Crystal & System & Functional & Remark & ΔE$_{ads}$ before reaction (negative if bound) [eV] \\
\hline
α-cristobalite SiO2(101) with 4.9 single silanols per nm² & reaction O-SiHCl2* + OH → O-SiHCl(OH)* + Cl (ligand's substitution by a radical; following O-H* + SiHCl3 → O-SiHCl2* + HCl; the grafted Si is bonded to one O of the surface), 1.63 nm² cell & HSE06-D3(BJ)//r2SCAN+rVV10 & not checked against measurements; an electron probably moves on adsorption; the surface has already gained unpaired spins & -1.10 \\